Simulation summary

SrCaAg₂F₈ [I422] by SevenNet-l3i5 (machine-learned potential) → E_form -2.58 eV atom⁻¹
Fr₃Cu₃Sb₂ [R3̄m] by r2SCAN+SOC → E_form -0.24 eV atom⁻¹
WPt2Ni2 [C2/m] by r2SCAN → E_form -0.21 eV atom⁻¹
AgBi₃Te₄ [I4/mmm] by MACE-MPA-0 (machine-learned potential) → E_form -0.14 eV atom⁻¹
TlIn₃Cu₂Cl₄Br₄ [Amm2] by PBEsol → E_form -0.70 eV atom⁻¹
FrMnBr₃ [P6₃/mmc] by r2SCAN (remark: not the ground state) → E_form -1.72 eV atom⁻¹
Sr₄Pd₆Zn₂Al₇Ga [I4̄2m] by PBEsol → E_form -0.61 eV atom⁻¹
Cu₄In₂SnBi [Pmm2] by PBEsol → E_form 0.01 eV atom⁻¹
BaAl₂Se₂Te₂ [Cccm] by LDA (remark: doubtful: it includes the strain energy of another functional's geometry) → E_form -1.05 eV atom⁻¹
Fe₆SiGe₂ [P6̄2m] by PBEsol → E_form -0.23 eV atom⁻¹
Rh₄Cu₅ [I4/mmm] by r2SCAN+rVV10 (remark: doubtful: it includes the strain energy of another functional's geometry) → E_form 0.07 eV atom⁻¹
CuO [I4/m] by SevenNet-l3i5 (machine-learned potential) → E_form -0.50 eV atom⁻¹; vs measured: CuO (monoclinic, C2/c): formation enthalpy -155.2 kJ/mol (298 K)
SrCa₃Pd₄Cu₂Ge₆ [Cm] by r2SCAN → E_form -0.64 eV atom⁻¹
Ba₂GeBi₂ [C2/m] by r2SCAN → E_form -0.81 eV atom⁻¹
AlNiTe₂Br₂ [P1̄] by r2SCAN+D3(BJ) (remark: doubtful: it includes the strain energy of another functional's geometry) → E_form -0.64 eV atom⁻¹
SrMnRhGe₂ [I4̄m2] by PBEsol → E_form -0.55 eV atom⁻¹
KRbCdCl₂Br₂ [Cmcm] by vdW-DF-cx (remark: doubtful: it includes the strain energy of another functional's geometry) → E_form -1.83 eV atom⁻¹
In₄B₄P₂SbAs₅ [I4̄2m] by LDA (remark: doubtful: it includes the strain energy of another functional's geometry) → E_form 0.16 eV atom⁻¹
Co₃Cu [P6̄m2] by PBEsol → E_form 0.07 eV atom⁻¹
Mn₂Au₃Al [P4mm] by MS-PBEl (remark: doubtful: it includes the strain energy of another functional's geometry) → E_form -0.34 eV atom⁻¹
Ta₃V [Fm3̄m] by MACE-MPA-0 (machine-learned potential) → E_form 0.05 eV atom⁻¹
MgPd₅Al₄ [P4/mmm] by r2SCAN+D3(BJ) → E_form -0.90 eV atom⁻¹
Co₃NiB₄ [Cm] by HSE06 (remark: doubtful: it includes the strain energy of another functional's geometry) → E_form -0.13 eV atom⁻¹
Ca₂Au₃InAl₂Ga₂ [I2₁2₁2₁] by PET-OMat-S (machine-learned potential) → E_form -0.53 eV atom⁻¹
Ga3PAs2 [C2] by MS0 (remark: doubtful: it includes the strain energy of another functional's geometry) → E_form -0.38 eV atom⁻¹
ScBiSe₃ [R3m] by r2SCAN+D3(BJ) → E_form -1.18 eV atom⁻¹
BaSr₅Sn₂Te₈ [Amm2] by PET-OMAD-S (machine-learned potential) → E_form -1.35 eV atom⁻¹
NiPt₃Ag₅ [Imm2] by HSE06 (remark: doubtful: it includes the strain energy of another functional's geometry) → E_form 0.06 eV atom⁻¹
Ba₂GeO₄ [P2₁/m] by PBEsol → E_form -2.53 eV atom⁻¹
Cu3NiTe2Se2 [Cmm2] by TM → E_form -0.04 eV atom⁻¹
In₅Ga₃Te₂Se₆ [Cm], sheet, 1 layer thick by PET-OMAD-S+D3(BJ) (machine-learned potential) → E_form -0.29 eV atom⁻¹
VRu₃ [P6₃/mmc] by PET-MAD-S 1.6 (machine-learned potential) → E_form -0.15 eV atom⁻¹